Simulation summary

## Li2Zn2GaSb [Pm], Ga_Sb^0 center (next to 6 Li and 5 Zn), 36-site supercell, all Δμ = 0 relative to the elemental phases
r²SCAN+SOC results
remark: doubtful: it includes the strain energy of another functional's geometry
formation energy: 0.74 eV

## Cd2SnO4 [Pbam], v_Cd^0 center, 28-site supercell, all Δμ = 0 relative to the elemental phases
SevenNet-0+D3(BJ) (machine-learned potential) results
formation energy: 4.25 eV

## MgCu2-type ZrZn2, H_i^0 center, Zn-rich limit, 24-atom supercell
PBE results
formation energy: -0.13 eV

## ordered MgSn0.5Ge0.5O3 [R3], v_Sn^0 center, 40-site supercell, all Δμ = 0 relative to the elemental phases
MACE-MPA-0 (machine-learned potential) results
formation energy: 10.16 eV

## BaCu2Se2 [I4/mmm], v_Se^0 center, 25-site supercell, all Δμ = 0 relative to the elemental phases
PBEsol results
formation energy: 2.57 eV

## ordered Zn0.25Cd0.75S [P-43m], v_S^0 center, 32-site supercell, all Δμ = 0 relative to the elemental phases
MACE-MPA-0 (machine-learned potential) results
formation energy: 2.55 eV

## ordered In0.25Ga0.75Se0.75S0.25 [P3m1], Se_S^0 center, 32-site supercell, all Δμ = 0 relative to the elemental phases
PBE+D3(BJ) results
formation energy: 0.22 eV

## NbWSe4 [Pmmn], W_Nb^0 center, 24-site supercell, all Δμ = 0 relative to the elemental phases
r²SCAN+rVV10 results
remark: doubtful: it includes the strain energy of another functional's geometry
formation energy: 1.04 eV

## ScV4N5 [P4/mmm], Va_N^0 center (4-fold site), 30-site supercell, all Δμ = 0 relative to the elemental phases
PBEsol results
formation energy: 3.34 eV

## MnZn [Pm-3m], v_Mn^0 center, Mn-rich limit, 32-atom supercell
r2SCAN results
remark: doubtful: it includes the strain energy of another functional's geometry
formation energy: 0.35 eV

## Ba2IrO4 [I4/mmm], neutral Ba interstitial, 35-atom cell, from the pure elements
PBEsol results
remark: doubtful: it includes the strain energy of another functional's geometry
formation energy: 1.13 eV

## ordered In0.5Al0.5N [Cm], v_In^0 center (site 3 of 3), 36-site supercell, all Δμ = 0 relative to the elemental phases
SevenNet-l3i5 (machine-learned potential) results
formation energy: 5.94 eV

## ZnAlInSe4 [I-4], Al_In^0 center, 35-site supercell, all Δμ = 0 relative to the elemental phases
MACE-MPA-0 (machine-learned potential) results
formation energy: -0.78 eV

## Zn2STe [R3m], neutral S vacancy, 28-atom cell, from the pure elements
PBEsol results
formation energy: 3.28 eV

## ordered Sn0.5Si1.5GeC [P3m1], v_Ge^0 center (site 1 of 2), 32-site supercell, all Δμ = 0 relative to the elemental phases
PW91 results
remark: doubtful: it includes the strain energy of another functional's geometry
formation energy: 0.38 eV

## HgSnCO [R3m], v_C^0 center, 64-site supercell, all Δμ = 0 relative to the elemental phases
r2SCAN results
formation energy: 0.30 eV